DFT results

* Al3 Ni5 (Cmmm, #65), 0.2 at.% Al excess, a < b: RPBE + dilute-defect thermodynamics (remark: the same calculation in r2SCAN missed its lab check on diffusion in compounds; a lower path may exist; a lower form of the defect may exist) effective activation energy at 300 °C of diffusion by the Ni antisite-vacancy pair, formation plus migration (along b) 4.26 eV